According to v2-sregTM, Ga substituting for Cr in CrCu3Se4 in P-43m (1 in 4) has a density of states within about 0.4 eV of the Fermi level of 0.548 states/eV per atom, a spin polarisation near the Fermi level of 25.96 %, a net spin moment of the cell of 1.599 μB and a largest spin moment on one atom of 1.173 μB.
According to HSE06, CoGe in No. 166 has a density of states within about 0.4 eV of the Fermi level of 0.231 states/eV per atom, a spin polarisation near the Fermi level of 25.63 % and a largest spin moment on one atom of 1.121 μB.
According to r2SCAN+SOC, Nb<sub>2</sub>Mo<sub>3</sub>N<sub>5</sub> in No. 187 has a density of states within about 0.4 eV of the Fermi level of 0.436 states/eV per atom.
According to HSE06, a neutral vacancy on the rhodium sublattice (14-fold site) in HfRh<sub>3</sub>Ge<sub>2</sub> in No. 194 (36-atom cell) has a density of states within about 0.4 eV of the Fermi level of 0.309 states/eV per atom.
At the LDA level, Sn<sub>2</sub>Ge<sub>3</sub> in No. 12 shows a density of states within about 0.4 eV of the Fermi level of 0.108 states/eV per atom.
At the r²SCAN level, a neutral vacancy on the tellurium sublattice in Pt<sub>2</sub>S<sub>2</sub>SeTe in No. 10 (24-atom cell) shows a density of states within about 0.4 eV of the Fermi level of 0.236 states/eV per atom.
According to optB88-vdW, a substitutional cadmium impurity at the platinum site (next to 3 Pt and 3 Te) in Pt<sub>2</sub>Te<sub>3</sub> in No. 166 (1 in 16) has a density of states within about 0.4 eV of the Fermi level of 0.353 states/eV per atom.
According to HSE06, a neutral indium-on-scandium antisite defect in ScInAl in No. 187 (36-atom cell) has a density of states within about 0.4 eV of the Fermi level of 0.364 states/eV per atom.
According to r²SCAN, Sc<sub>2</sub>Cu<sub>2</sub>Zn in No. 127 has a density of states within about 0.4 eV of the Fermi level of 0.776 states/eV per atom.
At the PBEsol level, Y<sub>5</sub>BSe<sub>4</sub> in No. 87 shows a density of states within about 0.4 eV of the Fermi level of 0.334 states/eV per atom.
At the r²SCAN level, a neutral vacancy on the silicon sublattice (site 7 of 7) in SnSi<sub>7</sub>C<sub>2</sub> in No. 8 (30-atom cell) shows a density of states within about 0.4 eV of the Fermi level of 0.096 states/eV per atom.
According to PBEsol, a neutral Kr interstitial in BaAgBi in P-6m2 (24-atom cell) has a density of states within about 0.4 eV of the Fermi level of 0.264 states/eV per atom.
According to optB88-vdW, a substitutional sulfur impurity at the selenium site (site 3 of 7) in Nb<sub>2</sub>W<sub>2</sub>Se<sub>7</sub>Te in No. 1 (1 in 14) has a density of states within about 0.4 eV of the Fermi level of 0.523 states/eV per atom.
According to WC, C substituting for N in HfZrN in P3m1 (1 in 9) has a density of states within about 0.4 eV of the Fermi level of 0.761 states/eV per atom.
According to HISS, Y<sub>5</sub>Pd<sub>2</sub>Ag in No. 69 has a density of states within about 0.4 eV of the Fermi level of 0.808 states/eV per atom.
According to r2SCAN+SOC, a neutral vacancy on the scandium sublattice (site 2 of 2) in Sc<sub>8</sub>GeAs<sub>5</sub> in No. 82 (28-atom cell) has a density of states within about 0.4 eV of the Fermi level of 0.748 states/eV per atom.
At the rev-vdW-DF2 level, ScTe in No. 194 shows a density of states within about 0.4 eV of the Fermi level of 0.703 states/eV per atom.
According to LDA, Zr<sub>8</sub>IrPt<sub>15</sub>Ag<sub>8</sub> in No. 119 has a density of states within about 0.4 eV of the Fermi level of 0.371 states/eV per atom.
According to r2SCAN+SOC, CaLaRh2 in P4/mmm has a density of states within about 0.4 eV of the Fermi level of 0.411 states/eV per atom.
According to PBEsol, a neutral iron-on-strontium antisite defect in LiSr<sub>2</sub>Fe<sub>2</sub>N<sub>3</sub> in No. 15 (32-atom cell) has a density of states within about 0.4 eV of the Fermi level of 0.403 states/eV per atom, a spin polarisation near the Fermi level of -8.79 %, a net spin moment of the cell of 2.398 μB and a largest spin moment on one atom of 2.186 μB.
According to PBEsol, a substitutional osmium impurity at the iron site (next to 3 Fe and 5 Si) in Fe<sub>11</sub>Si<sub>5</sub> in No. 221 (1 in 22) has a density of states within about 0.4 eV of the Fermi level of 0.764 states/eV per atom, a spin polarisation near the Fermi level of 35.86 %, a net spin moment of the cell of 24.38 μB and a largest spin moment on one atom of 2.574 μB.
At the PBEsol level, a substitutional oxygen impurity at the carbon site in TiTa<sub>2</sub>C<sub>2</sub> in No. 15 (1 in 12) shows a density of states within about 0.4 eV of the Fermi level of 0.485 states/eV per atom.
At the HSE06 level, a neutral vacancy on the magnesium sublattice (site 1 of 3) in Mg<sub>7</sub>Sb in No. 187 (48-atom cell) (remark: doubtful) shows a density of states within about 0.4 eV of the Fermi level of 0.352 states/eV per atom.
According to HSE06, Cd substituting for In in LaScIn in P4/nmm (1 in 8) has a density of states within about 0.4 eV of the Fermi level of 0.942 states/eV per atom.